First-principles data

1. monoclinic HfO2 (P2_1/c), Mo_Hf center, net spin 0 μB at charge +2 and 1 μB at charge +1: DD-r²SCAN + one-dimensional multiphonon theory with HSE06 coupling (remark: the host also self-traps holes; other routes probably dominate; depends on where the coupling is taken; such values missed their lab check badly, and real capture can be far faster) direct multiphonon-emission cross section for valence-band hole capture at room temperature, q = +1 2.2e-24 cm²